At the r2SCAN level, In1 Pd1 Sr1 in P-6m2, hexagonal shows an electronic density of states near the Fermi level (within about 0.4 eV) of 0.602 states/eV per atom.
At the PBEsol level, a substitutional lead impurity at the silver site (PbAg) (next to 8 Ag, 3 Mg and 1 Y) in Ag6 Mg1 Y1 in C2/m, monoclinic (Pb doping level: 8.33%) shows an electronic density of states near the Fermi level (within about 0.4 eV) of 0.327 states/eV per atom.
At the r2SCAN level, Fe substituting for V in V3Co in Pm-3n (1 in 24) (remark: doubtful: the average over energy may be far from the value at the Fermi level itself, and can even change the other way) shows an electronic density of states near the Fermi level (within about 0.4 eV) of 1.011 states/eV per atom.
At the PBEsol level, a substitutional platinum impurity at the nickel site (PtNi) (site 2 of 3) in Fe5 Mn1 Ni6 in P4/mmm, tetragonal (Pt doping level: 8.33%) shows an electronic density of states near the Fermi level (within about 0.4 eV) of 0.936 states/eV per atom, a spin polarisation of the electronic states near the Fermi level of -5.84 %, a net spin magnetic moment per cell of 35.33 μB and a maximum atom-resolved spin moment of 2.610 μB.